HSE06 gives WPt3 (space group Pm-3m) (on the lattice of WNi3) (remark: without LO-TO splitting) a highest phonon wavenumber at q = 0 (without LO–TO splitting) of 297 1/cm.